First-principles data

Q: What does r2SCAN+rVV10 give for AuGaBi₃ (space group Ima2)?
A: The plasma energy is 3.85 eV, the rms Fermi velocity ⟨v_F²⟩^(1/2) is 7.52 ×10⁵ m/s, the ρ0 × λ is 27.1 ×10⁻¹⁶ Ω m², the plasma frequency along the direction where it is lowest is 2.78 eV, the largest intraband plasma frequency is 4.39 eV and the figure of merit ρλ along the optimal transport axis is 21.5 ×10⁻¹⁶ Ω m².

Q: What does r2SCAN give for LaPt4B (space group P6/mmm)?
A: The plasma energy is 3.89 eV, the rms Fermi velocity ⟨v_F²⟩^(1/2) is 6.07 ×10⁵ m/s, the ρ0 × λ is 21.2 ×10⁻¹⁶ Ω m², the plasma frequency along the direction where it is lowest is 2.52 eV, the largest intraband plasma frequency is 5.72 eV and the figure of merit ρλ along the optimal transport axis is 10.6 ×10⁻¹⁶ Ω m².